When orthorhombic scandium gallium nitride Sc4Ga3N7 (Immm) is calculated with HISS, the theoretical VBM–CBM gap is 2.97 eV.
When hexagonal SiGe (P-6m2) is calculated with DFT-HSE06, the theoretical VBM–CBM gap is 0.94 eV. In experiments on Si0.5Ge0.5 (alloy, amorphous), the optical gap is 1.45 eV (film, hydrogenated a-Si,Ge:H, about 50 at.% Ge, glow discharge, Tauc plot).
We ran TASK on trigonal Al6AsN5 (P31m) and found that its theoretical VBM–CBM gap is 4.42 eV.
When SiSSe (Cmmm) is calculated with HSE06+D3(BJ), the theoretical VBM–CBM gap is 3.11 eV.